Calculated properties

monoclinic MnRhTiS₄ (Cm) / r2SCAN meta-GGA (remark: metallic, and in good metals electrons carry most of the heat) / B/G 1.98 / longitudinal elastic wave velocity (v_l) 5.35 km s⁻¹ / speed of sound (transverse waves) 2.94 km s⁻¹ / average sound speed v_avg 3.27 km s⁻¹ / T_Debye 377 K / amorphous limit of the lattice thermal conductivity 0.94 W/mK
orthorhombic Sr₂ZnSbAs (Cmc2₁) / r²SCAN+rVV10 / B/G 1.69 / longitudinal elastic wave velocity (v_l) 3.98 km s⁻¹ / speed of sound (transverse waves) 2.29 km s⁻¹ / average sound speed v_avg 2.54 km s⁻¹ / T_Debye 246 K / amorphous limit of the lattice thermal conductivity 0.50 W/mK
orthorhombic MnSe₂O₅ (Pbcn) / r²SCAN+U / B/G 2.14 / longitudinal elastic wave velocity (v_l) 4.75 km s⁻¹ / speed of sound (transverse waves) 2.55 km s⁻¹ / average sound speed v_avg 2.84 km s⁻¹ / T_Debye 348 K / amorphous limit of the lattice thermal conductivity 0.93 W/mK
Pd4AuSb (C2/m) / r2SCAN meta-GGA (remark: metallic, and in good metals electrons carry most of the heat) / B/G 5.10 / longitudinal elastic wave velocity (v_l) 4.02 km s⁻¹ / speed of sound (transverse waves) 1.59 km s⁻¹ / average sound speed v_avg 1.80 km s⁻¹ / T_Debye 211 K / amorphous limit of the lattice thermal conductivity 0.63 W/mK
zircon-type ScVO₄ / r2SCAN meta-GGA / B/G 3.49 / longitudinal elastic wave velocity (v_l) 7.76 km s⁻¹ / speed of sound (transverse waves) 3.54 km s⁻¹ / average sound speed v_avg 3.99 km s⁻¹ / T_Debye 522 K / amorphous limit of the lattice thermal conductivity 1.6 W/mK
Ba3Mg2As4 (C2/m) / r²SCAN+rVV10 / B/G 1.56 / longitudinal elastic wave velocity (v_l) 4.15 km s⁻¹ / speed of sound (transverse waves) 2.44 km s⁻¹ / average sound speed v_avg 2.70 km s⁻¹ / T_Debye 261 K / amorphous limit of the lattice thermal conductivity 0.53 W/mK
V4AuGeC2 (P-6m2) / r2SCAN meta-GGA (remark: metallic, and in good metals electrons carry most of the heat) / B/G 2.30 / longitudinal elastic wave velocity (v_l) 6.10 km s⁻¹ / speed of sound (transverse waves) 3.20 km s⁻¹ / average sound speed v_avg 3.58 km s⁻¹ / T_Debye 464 K / amorphous limit of the lattice thermal conductivity 1.3 W/mK
tetragonal Mg₂Ir₅GaB₂ (P4/mbm) / r2SCAN meta-GGA (remark: metallic, and in good metals electrons carry most of the heat) / B/G 1.98 / longitudinal elastic wave velocity (v_l) 5.29 km s⁻¹ / speed of sound (transverse waves) 2.91 km s⁻¹ / average sound speed v_avg 3.24 km s⁻¹ / T_Debye 412 K / amorphous limit of the lattice thermal conductivity 1.1 W/mK
monoclinic Sr₄Bi₂O (P2₁/m) / r²SCAN+rVV10 / B/G 1.57 / longitudinal elastic wave velocity (v_l) 3.06 km s⁻¹ / speed of sound (transverse waves) 1.79 km s⁻¹ / average sound speed v_avg 1.99 km s⁻¹ / T_Debye 183 K / amorphous limit of the lattice thermal conductivity 0.35 W/mK
La2Ni3AuGe4 (P-4m2) / r2SCAN meta-GGA (remark: metallic, and in good metals electrons carry most of the heat) / B/G 2.14 / longitudinal elastic wave velocity (v_l) 4.69 km s⁻¹ / speed of sound (transverse waves) 2.51 km s⁻¹ / average sound speed v_avg 2.81 km s⁻¹ / T_Debye 319 K / amorphous limit of the lattice thermal conductivity 0.79 W/mK
rhombohedral SrHfSb₂ (R3̄m) / r²SCAN+rVV10 (remark: metallic, and in good metals electrons carry most of the heat) / B/G 1.69 / longitudinal elastic wave velocity (v_l) 3.84 km s⁻¹ / speed of sound (transverse waves) 2.21 km s⁻¹ / average sound speed v_avg 2.46 km s⁻¹ / T_Debye 236 K / amorphous limit of the lattice thermal conductivity 0.48 W/mK
tetragonal Sr₄SbAsO (I4mm) / r²SCAN+rVV10 / B/G 1.49 / longitudinal elastic wave velocity (v_l) 4.38 km s⁻¹ / speed of sound (transverse waves) 2.61 km s⁻¹ / average sound speed v_avg 2.89 km s⁻¹ / T_Debye 280 K / amorphous limit of the lattice thermal conductivity 0.57 W/mK